Computed values

HfOCl2 in Immm, orthorhombic was studied in DD-r2SCANH with spin-orbit coupling, where its bandgap difference (lowest direct − fundamental, DD-r2SCANH) equals 0.11 eV.
PbBeGeO4 in Cm, monoclinic was studied in DD-r2SCANH with spin-orbit coupling, where its bandgap difference (lowest direct − fundamental, DD-r2SCANH) equals 0.07 eV.